DFT results

With HSE06+D3, we obtain for CS2 (space group Pbcn) (at 2 GPa) a calculated bandgap of 3.34 eV.
With DFT-PBEsol, we obtain for RbGaHf2O6 (space group P4/mmm) (+3% biaxial strain in the (110) plane) (remark: doubtful) an orientationally averaged effective hole mass (harmonic average) of 1.892 m₀.